Simulation summary

When TaAl (Cmcm) is calculated with DFT-LDA, the volume per atom is 16 A^3/atom. We ran LAK on VPt5 (Cmmm) and found that its density of states within about 0.2 eV of the Fermi energy is 1.024 states/eV per atom, its DOS spin polarization near E_F is 25.10 % and its maximum site-projected spin moment is 1.483 μ_B. We ran DD-PBE0 on GaAl3BP5 (R3m) (-2% biaxial strain in the (0001) plane) and found that its theoretical min. direct gap is 1.785 eV. When Sc4Zr (I4/m) is calculated with r²SCAN, the lattice parameter a is 7.296 angstrom, the c-axis length is 4.584 angstrom, the mass density is 3.689 g/cm³ and the average nearest-neighbor distance ⟨d_NN⟩ is 3.207 angstrom. We ran r²SCAN on Mg2Hg2Se3Te (R3m) (-2% biaxial strain in the (11-20) plane) and found that its strain along the (11-20) plane normal is 1.998 %. We ran optB88-vdW on Pb4SeS2Te (Pmmm) and found that its volume per atom is 31 A^3/atom. When In3Ga2AsSb4 (R3m) (-2.25% uniaxial strain along [0001]) is calculated with r²SCAN, the lattice parameter a is 4.479 angstrom, the c-axis length is 53.40 angstrom, the mass density is 5.615 g/cm³, the average nearest-neighbor distance ⟨d_NN⟩ is 2.655 angstrom, the shortest In–X distance (X in the first shell) is 2.698 angstrom and the longest In bond length in the first coordination shell is 2.813 angstrom. When SbTeO (I4/mmm) is calculated with r²SCAN, the volume per atom is 22 A^3/atom. We ran r²SCAN on CaIrGaMg (R3m) and found that its volume per atom is 22 A^3/atom. When TaPtSe3Te (Cm) is calculated with vdW-DF-cx, the E_form is -0.4 eV per atom. We ran GGA-PBEsol on Cs2MgGeCl6 (Fm-3m) and found that its m_h* (harmonic average over directions) is 1.297 mₑ, its Hill-averaged shear modulus G_H is 18.23 GPa, its polycrystalline Young's modulus (Hill) is 46.26 GPa, its C11 is 64.09 GPa and its C12 is 17.99 GPa. When Hg3Se2Te (Imm2) is calculated with optB88-vdW (remark: without LO-TO splitting), the top zone-centre optical mode is 162 cm-1.